compound  space group  system  method  remark  result
Al2O3 on Si(001)  -  O atom (bonded to 2 Si at 1.65 Å with an angle of 149°; 3.5 Å from the defect's centre; 0.2 Å into the Si from the interface) at an O vacancy (charge 0; 2.8 Å into the amorphous Al2O3 from the interface) in a stack  r2SCAN ΔSCF on HSE06 geometries  atoms' shifts narrowly missed their lab check; one small model of the interface  core-level O 1s binding-energy shift (relative to the same atom without the defect) -0.09 eV
the reaction CCCHO* → CHCC* + O* on Rh(100)  -  -  harmonic transition-state theory on optB88-vdW//rev-vdW-DF2  the same calculation in rev-vdW-DF2 missed its lab check on barriers  log10 of the forward rate constant in s⁻¹ (200 °C) 0.7; log10 of the forward rate constant in s⁻¹ (300 °C) 2.9; log10 of the forward rate constant in s⁻¹ (400 °C) 4.4; log10 of the backward rate constant in s⁻¹ (300 °C, per site at unit coverages) 6.0
theta-Al₂O₃  -  hafnium-vacancy pair (HfAl–VAl), charge +1, spin 3/2, on the Al site with 4 O at a mean 1.77 Å and the Al site with 4 O at a mean 1.77 Å, about Cs symmetry, nucleus: O with 1 Al at 1.81 Å and 1 Hf at 1.98 Å, 2.92 Å from the atom with the most spin  hybrid DFT (HSE06)  the ground state is unsure  isotropic ¹⁷O hyperfine coupling a -22.5 MHz; axial ¹⁷O hyperfine coupling b (A∥ = a + 2b) -37.0 MHz; quadrupole coupling eQVzz/h of ¹⁷O -13.2 MHz; field-gradient asymmetry η 0.35; net spin on the atom (in its Voronoi cell) 0.721 electrons; net s spin on the atom (in its PAW sphere) 0.013 electrons
the gas-phase dissociative electron attachment e⁻ + LaCl3(NCMe) → LaCl2(NCMe) + Cl⁻  -  NCMe: acetonitrile  CCSD(T)//ωB97X-D3(BJ)  not checked against measurements  thermochemical threshold energy at 0 K 1.59 eV
C  Fd3̄m, no. 227  germanium-magnesium pair (GeC–MgC), charge state -1, total spin 1/2, point group approx. Cs  hybrid DFT (HSE06)  -  net spin on all the C atoms 0.96 electrons; net spin on all the Ge atoms 0.01 electrons; net spin on all the Mg atoms 0.02 electrons
ReCl₅ + CH₃OH → Re(CH₃O)Cl₄ + HCl (gas-phase protonolysis)  -  -  transition-state theory with Eckart tunneling on ωB97M-V//ωB97X-D3(BJ)  this method missed its lab check on rates; strong spin-orbit coupling is left out  log10 of the reaction probability per collision (100 °C, high-pressure limit) -5.0; log10 of the reaction probability per collision (200 °C, high-pressure limit) -5.0; log10 of the reaction probability per collision (300 °C, high-pressure limit) -4.9; log10 of the reaction probability per collision (400 °C, high-pressure limit) -4.9
amorphous HfO2 between Ti3AlC(001) electrodes  -  O atom (bonded to 1 Ti at 1.98 Å and 2 Hf at 2.02 to 2.06 Å; 4.1 Å from the defect's centre; 2.0 Å into the amorphous HfO2 from the electrode's outer plane) at O on C's site (2.0 Å into the electrode from the electrode's outer plane) in a stack  LAK ΔSCF on r2SCAN geometries  atoms' shifts narrowly missed their lab check; one small model of the interface; the stack's own moments are left out  core-level O 1s binding-energy shift (relative to the same atom without the defect) 0.07 eV
the reaction Al(N(CH3)2)2(iPr-amd)* → Al(N(CH3)2)2* + iPr-amd* on Al/Cu-terminated η2-CuAl(001) (axes b < c < a)  -  iPr-amd: N,N'-diisopropylacetamidinate  r2SCAN+rVV10//rev-vdW-DF2  this method puts whole depositions too far uphill  reaction energy (each species adsorbed separately) -0.75 eV